First-principles data

orthorhombic TaNb5N6 (space group Pmm2), point defect Hf_{Nb} (site 3 of 3), 10% Hf / DFT-PBEsol (remark: doubtful) / total spin moment ms of the cell 0.165 μ_B / largest local spin magnetic moment μ_spin 0.038 μ_B
trigonal Mg6S5Se (space group P3m1), point defect S_{i}^{×}, 36-atom cell, from the pure elements / DFT-PBEsol / defect formation enthalpy ΔHf 1.14 eV
orthorhombic Hf2ZrTiO8 (space group C222), point defect S_{O} (next to 1 Hf, 1 Ti and 1 Zr), 1 in 32 / RPBE (remark: doubtful: it includes the strain energy of another functional's geometry) / substitution energy 3.98 eV
orthorhombic barium disulfide(001) surface (space group Cmcm), 9.0 Å film / RPBE / E_vac − E_CBM 2.83 eV
cubic CuRu3(111) surface (space group Pm-3m), 4.3 Å film / vdW-DF-cx / E_vac − EF 5.07 eV
tetragonal SrCu2Sb2(110) surface (space group P4/nmm), 6.8 Å film / DFT-r2SCAN / E_vac − EF 4.14 eV
monoclinic La2YScO6(010) surface (space group Cm), 5.6 Å film / DFT (LDA) / calculated direct gap Eg,dir 2.585 eV
rhombohedral Hg2PBr (space group R3m) / DFT-PBE / lattice parameter a 4.396 Å / lattice parameter c 22.80 Å / D_calc 6.686 g cm⁻³ / mean nearest-neighbour distance 2.603 Å / shortest interatomic contact 2.457 Å
tetragonal RbNaF2 (space group P4/mmm) / DFT (LDA) / electron effective mass 0.53 m_e
rhombohedral SnCdSSe (space group R3m) / HSE06@PBE / calculated VBM–CBM gap 0.81 eV
orthorhombic VFe2Al (space group Immm), under +2% of biaxial strain in the (110) plane / DFT-r2SCAN / calculated HOMO-LUMO energy gap ΔEHL 0.082 eV
shcherbinaite (vanadia), (010)-oriented surface, 11.7 Å film / DFT-r2SCAN / E_vac − E_CBM 5.47 eV [observed: V2O5 (Pmmn): electron affinity 6.46 eV]
rhombohedral CsNaF2(11-20) surface (space group R-3m), 7.6 Å film / HSEsol / ionization potential 7.15 eV
rhombohedral Ti2NP(11-20) surface (space group R-3m), 7.9 Å film / DFT (LDA) (remark: doubtful: it includes the strain energy of another functional's geometry) / E_surf 2.21 J/m2
orthorhombic caesium tetrabromozincate (space group Pnma) / DFT-PBE / heat of formation -1.57 eV atom⁻¹
Ni4CuAl5 (space group P4/m) / DFT (LDA) / electronic density of states near the Fermi level (within about 0.4 eV) 0.364 states/eV per atom